Computed values

Compound & Space group & Theory & Volume [Å³ per atom] \\
\hline
ZrTi3Pt4Pd8 & I4/mmm & r²SCAN & 15 \\